## Ba3Mg4La in P4/mmm, (110) surface, 8.8 Å film
r2SCAN+D3(BJ)-ATM results
remark: doubtful: it includes the strain energy of another functional's geometry
surface energy: 0.59 J/m²

## vanadium molybdenum germanide (V2MoGe6) in C222, no. 21, (001) facet, 13.2-Å-thick slab
r²SCAN results
calculated band gap: 0.00 eV

## Ga2Al2AsSb3 in Cm, neutral Ga interstitial, 48-atom cell, from the pure elements
HSE06 results
remark: doubtful: it includes the strain energy of another functional's geometry
formation enthalpy: 2.13 eV

## AsAu3CsRb2Sb in R3m, no. 160
PET-OMat-S (machine-learned potential) results
Hill-averaged shear modulus GH: 4.96 GPa
Young's modulus E in the Hill approximation: 13.52 GPa
frequency of the highest optical mode at Γ in the computed cell: 208.4 cm^-1
energy of mixing ΔE_mix (reference states: CsRb2Au3As2 and CsRb2Au3Sb2, both in space group R-3m): 0.156 meV/atom
Poisson's ratio from the Hill-averaged bulk and shear moduli: 0.362
longitudinal wave velocity of the polycrystalline aggregate: 1.880 km/s

## francium potassium iodide (FrKI2) in R-3m, no. 166, (10-10) facet, 12.0-Å-thick slab
mBEEF results
electron affinity χ: 1.94 eV

## Ca-Sc-Pt-Al compound CaScPt2Al in I-4m2, no. 119, (100) facet, 12.5-Å-thick slab
HSE06 results
calculated band gap: 0.00 eV

## Pt4S3Se7V in Cm, no. 8, 2D form, 1-layer
rVV10 results
formation energy from the elements: -0.29 eV atom⁻¹

## ScSiSe3 in R-3, sheet, 2 layers
HSE12 results
calculated band gap: 2.44 eV

## Ru-Co-Ni-Al compound RuCo2Ni2Al5 in Amm2, no. 38, (010) facet, 4.0-Å-thick slab
HSE06 results
calculated band gap: 0.00 eV

## rubidium potassium tin antimonide (RbK2SnSb3) in Cm, no. 8, (010) facet, 6.5-Å-thick slab
r²SCAN results
remark: doubtful: it includes the strain energy of another functional's geometry
surface energy: 0.30 J/m²

## TaAu2Cu in P4/mmm, (110) surface, 8.2 Å film
r²SCAN results
surface energy: 1.68 J/m²

## Ga2Te5 in C2/m
HSE06+D3(BJ) results
remark: doubtful: it includes the strain energy of another functional's geometry
formation energy from the elements: -0.25 eV atom⁻¹

## manganese silver aluminum sulfide (Mn2Ag2AlS6) in C2/m, no. 12, (010) facet, 10.1-Å-thick slab
HSE06 results
remark: doubtful: it includes the strain energy of another functional's geometry
surface energy: 0.26 J/m²

## Au-Cu compound Au5Cu2 in C2/c, no. 15, (110) facet, 8.9-Å-thick slab
HSE06 results
workfunction: 4.91 eV

## STe2Zn3 in C222, no. 21, neutral Te antisite on the Zn site (Te_Zn) (next to 2 S and 2 Te), 24-atom host supercell, chemical potentials taken from the elemental phases
r²SCAN results
formation enthalpy: 2.39 eV

## Ge3Si5Sn2 in Imm2, no. 44, neutral Li interstitial defect (Li_i), 30-atom host supercell, chemical potentials taken from the elemental phases
PBEsol results
remark: doubtful
formation enthalpy: -0.07 eV

## Ag4HgGe2S7 in Cc
r2SCAN+rVV10 results
formation energy from the elements: -0.34 eV atom⁻¹

## RbPt2Se3 in R-3m, P substituting for Se, 1 in 12
r²SCAN results
energy of substitution: 0.79 eV

## Co-Ni-Al compound Co2Ni3Al3 in Amm2, no. 38
SOGGA11 results
remark: doubtful: it includes the strain energy of another functional's geometry
energy of mixing ΔE_mix (reference states: Co5Al3 and Ni5Al3, both in space group Cmmm): 24.35 meV/atom

## zirconium tantalum carbide (Zr4Ta2C5) in C2/m, no. 12, (110) facet, 9.3-Å-thick slab
r²SCAN results
near-Fermi-level density of states (DOS, window half-width ≈ 0.2 eV): 0.471 states/eV per atom

## Fe4Pt3Pd2 in C2/m, (100) surface, 8.0 Å film
HSE12s results
remark: doubtful
spin polarization around the Fermi energy: -23.08 %

## BrClZr, 2D form
TM results
electron affinity χ: 3.87 eV

## BGaP2 in Pmc21, no. 26, neutral interstitial Ga (Ga_i), 32-atom host supercell, chemical potentials taken from the elemental phases
r²SCAN results
formation enthalpy: 3.93 eV

## potassium niobium arsenide (K7NbAs4) in Pmn21, no. 31, neutral vacant K site (Va_K) (9-fold site), 24-atom host supercell, chemical potentials taken from the elemental phases
r²SCAN results
formation enthalpy: 1.13 eV

## NbSbSi in P4/nmm, no. 129, (100) facet, 7.3-Å-thick slab
PBEsol results
near-Fermi-level density of states (DOS, window half-width ≈ 0.2 eV): 0.644 states/eV per atom

## yttrium indium aluminum nitride (YInAl6N8) in Pm, no. 6, Hg substituting for Al (Hg_Al) (site 2 of 6), site fraction 1/12
CAM-B3LYP results
remark: doubtful: the run may have ended in a false, metastable or unconverged electronic or spin state
calculated largest gap near EF: 1.730 eV
calculated E_LUMO − E_HOMO: 0.000 eV

## Ca2Pd2Cu, (100) film, about 7 Å thick (on the ordered crystal's own axes), with Mg for the outermost Ca
PBEsol results
average nearest-neighbour interatomic distance: 2.604 Å
thickness d from the bottommost to the topmost atom: 5.736 Å
distance from a substituted site to the nearest host atom in the film: 2.683 Å

## ZnO in P3m1, Ga substituting for Zn (site 6 of 6), 1 in 18
AM05 results
remark: doubtful: it includes the strain energy of another functional's geometry
energy of substitution: -0.08 eV

## iridium palladium silicide (IrPdSi2) in P21/m, no. 11, (110) facet, 8.8-Å-thick slab
optB88-vdW results
near-Fermi-level density of states (DOS, window half-width ≈ 0.2 eV): 0.436 states/eV per atom

## La-Co-Pd compound La6Co2Pd, (11-20)-oriented slab, ~14 Å thick ({10-10} of the parent hexagonal lattice), outermost La replaced by Y
PBEsol results
calculated band gap: 0.00 eV

## Y-Sc compound Y3Sc7 in C2/m, no. 12, (010) facet, 7.0-Å-thick slab
HSE06 results
workfunction: 2.74 eV

## platinum boride (Pt5B2) in C2/c, no. 15, (001) facet, 11.4-Å-thick slab
LDA results
near-Fermi-level density of states (DOS, window half-width ≈ 0.2 eV): 0.478 states/eV per atom